With r2SCAN, we obtain for A15 Mo3Al (Pm-3n) (+2% uniaxial strain along [111], other dimensions held) a ⟨dNN⟩ of 2.562 Å, a d_min(Al–first shell) of 2.773 Å and a longest Al bond length in the first coordination shell of 2.799 Å. Calculations on CuAgCdSiSe2Te2 (C2) (on the lattice of CuAgZnSiSe2Te2) with HSE06 yield a ⟨dNN⟩ of 2.439 Å and a ⟨d⟩ from the Cd site to its 4 NNs of 2.723 Å. With r2SCAN, we obtain for CrB-type YSi (+1.5% shear strain between [001] and [010]) a ⟨dNN⟩ of 2.720 Å, a d_min(Y–first shell) of 2.952 Å and a longest Y bond length in the first coordination shell of 3.131 Å. Calculations on Hf5Ru3 (P4/mmm) (on the lattice of Ti5Ru3) with r2SCAN yield a ⟨dNN⟩ of 2.646 Å and an average distance from the Hf site to its first coordination shell of 2.860 Å. With r2SCAN, we obtain for Sr2Pt3LiSn4 (P-4m2) (on the lattice of Sr2Pt3CuSn4) a ⟨dNN⟩ of 2.829 Å and a ⟨d⟩ from the Li site to its 4 NNs of 2.683 Å. With r2SCAN, we obtain for TiVO4 (I-4m2) (+1.5% biaxial strain in the (001) plane, other dimensions held) a ⟨dNN⟩ of 1.942 Å, a d_min(Ti–first shell) of 1.951 Å and a longest Ti bond length in the first coordination shell of 2.001 Å. Calculations on Hf4Zr4Mo3WIr4 (P-43m) (+3% biaxial strain in the (001) plane, other dimensions held) with r2SCAN yield a ⟨dNN⟩ of 2.898 Å, a d_min(Mo–first shell) of 2.898 Å and a longest Mo bond length in the first coordination shell of 2.900 Å. With r2SCAN+rVV10, we obtain for NbMoS4 (P-3m1) (on the lattice of NbMoSe4) a ⟨dNN⟩ of 2.477 Å and a ⟨d⟩ from the S site to its 3 NNs of 2.477 Å. With r2SCAN, we obtain for Cr2W5 (C2/m) (+2.4% biaxial strain in the (010) plane, other dimensions held) a ⟨dNN⟩ of 2.692 Å, a d_min(W–first shell) of 2.676 Å and a longest W bond length in the first coordination shell of 3.215 Å. With PBEsol, we obtain for Mn2Co3Ni5 (P4/mmm) (on the lattice of Mn2Pt3Ni5) a ⟨dNN⟩ of 2.526 Å and a ⟨d⟩ from the Co site to its 12 NNs of 2.571 Å. Calculations on TiNi6Ga (P4/mmm) (+3.6% shear strain between [100] and [001]) with r2SCAN yield a ⟨dNN⟩ of 2.455 Å, a d_min(Ti–first shell) of 2.473 Å and a longest Ti bond length in the first coordination shell of 2.558 Å. Calculations on ScCuAl4Ge2 (R-3m) (+1.2% shear strain between [0001] and [11-20]) with r2SCAN yield a ⟨dNN⟩ of 2.512 Å, a d_min(Al–first shell) of 2.434 Å and a longest Al bond length in the first coordination shell of 2.927 Å. Calculations on MnRu2Ga (R-3m) (+1.5% biaxial strain in the (10-10) plane, other dimensions held) with r2SCAN yield a ⟨dNN⟩ of 2.586 Å, a d_min(Ga–first shell) of 2.586 Å and a longest Ga bond length in the first coordination shell of 2.614 Å. With r2SCAN, we obtain for Fe3Mo (Pm-3n) (on the lattice of CrFe3) (remark: doubtful) a ⟨dNN⟩ of 2.367 Å and a ⟨d⟩ from the Mo site to its 12 NNs of 2.571 Å. With HSE06, we obtain for Cd2Zn4S2TeSe3 (Cm) (+2% uniaxial strain along [001], other dimensions held) a ⟨dNN⟩ of 2.460 Å, a d_min(Se–first shell) of 2.469 Å and a longest Se bond length in the first coordination shell of 2.702 Å. With r2SCAN, we obtain for ordered Sn0.6Ge0.1Si0.3 (R3m) (+3% biaxial strain in the (0001) plane, other dimensions held) a ⟨dNN⟩ of 2.648 Å, a d_min(Si–first shell) of 2.425 Å and a longest Si bond length in the first coordination shell of 2.707 Å. Calculations on Sc5Rh4Cu (P4/mmm) (+3% shear strain between [100] and [001]) with r2SCAN yield a ⟨dNN⟩ of 2.759 Å, a d_min(Sc–first shell) of 2.754 Å and a longest Sc bond length in the first coordination shell of 2.836 Å. Calculations on Bi2Te3-type In2Te3 (R-3m) (+4.5% shear strain between [1-100] and [11-20]) with r2SCAN+D3(BJ) yield a ⟨dNN⟩ of 2.904 Å, a d_min(Te–first shell) of 2.858 Å and a longest Te bond length in the first coordination shell of 3.210 Å. With PBEsol, we obtain for Sr2Rh4NiP3 (P-4m2) (+2% biaxial strain in the (100) plane, other dimensions held) a ⟨dNN⟩ of 2.549 Å, a d_min(Rh–first shell) of 2.374 Å and a longest Rh bond length in the first coordination shell of 2.484 Å. Calculations on C6H4F8N2O6 (P-1) (-1.5% uniaxial strain along [100], other dimensions held) with HSE06+D3 yield a ⟨dNN⟩ of 1.260 Å, a d_min(O–first shell) of 1.199 Å and a longest O bond length in the first coordination shell of 1.424 Å. With r2SCAN, we obtain for Hf3Zr3PtSb2 (P-62m) (+1% biaxial strain in the (11-20) plane, other dimensions held) a ⟨dNN⟩ of 2.865 Å, a d_min(Hf–first shell) of 2.684 Å and a longest Hf bond length in the first coordination shell of 2.687 Å. Calculations on LuHI2 (P63/mmc) (on the lattice of LaHI2) with rev-vdW-DF2 yield a ⟨dNN⟩ of 2.787 Å and a ⟨d⟩ from the Lu site to its 3 NNs of 2.426 Å. With HSE06, we obtain for Cs2AuRhF6 (Fm-3m) (on the lattice of Cs2AgRhF6) a ⟨dNN⟩ of 2.276 Å and a ⟨d⟩ from the Au site to its 6 NNs of 2.478 Å. With HSE06, we obtain for Cs2NaCoC6N6 (Fm-3m) (+3.6% biaxial strain in the (001) plane, other dimensions held) a ⟨dNN⟩ of 1.636 Å, a d_min(Cs–first shell) of 3.951 Å and a longest Cs bond length in the first coordination shell of 4.105 Å. Calculations on V5Ge (Cmmm) (+1.5% biaxial strain in the (100) plane, other dimensions held) with r2SCAN yield a ⟨dNN⟩ of 2.591 Å, a d_min(V–first shell) of 2.567 Å and a longest V bond length in the first coordination shell of 3.193 Å. Calculations on CH4N2Se (Pmc21) (+3.6% shear strain between [100] and [001]) with HSE06+D3 yield a ⟨dNN⟩ of 1.160 Å, a d_min(H–first shell) of 1.012 Å and a longest H bond length in the first coordination shell of 1.018 Å. Calculations on MnCoPtAl (F-43m) (+1% biaxial strain in the (110) plane, other dimensions held) with PBEsol yield a ⟨dNN⟩ of 2.567 Å, a d_min(Al–first shell) of 2.566 Å and a longest Al bond length in the first coordination shell of 2.588 Å. Calculations on Nb3Cr2 (P4/mmm) (on the lattice of W3Cr2) with r2SCAN yield a ⟨dNN⟩ of 2.617 Å and an average distance from the Nb site to its first coordination shell of 2.775 Å. Calculations on Si7C (Pm) (on the lattice of Ge7C) with r2SCAN yield a ⟨dNN⟩ of 2.223 Å and an average distance from the Si site to its first coordination shell of 2.356 Å. Calculations on a nanosheet of Sn3S4Se2 (+1.5% biaxial strain in its plane) with r2SCAN yield a ⟨dNN⟩ of 2.613 Å, a thickness between the outermost atoms of 3.201 Å, a d_min(Sn–first shell) of 2.573 Å and a longest Sn bond length in the first coordination shell of 2.720 Å. Calculations on V4Re (I4/m) (on the lattice of Ta4Re) with r2SCAN yield a ⟨dNN⟩ of 2.749 Å and a ⟨d⟩ from the V site to its 14 NNs of 3.017 Å. Calculations on Ti5TaRu6 (Cmmm) (on the lattice of Ti5TaCo6) with r2SCAN yield a ⟨dNN⟩ of 2.586 Å and an average distance from the Ru site to its first coordination shell of 2.681 Å.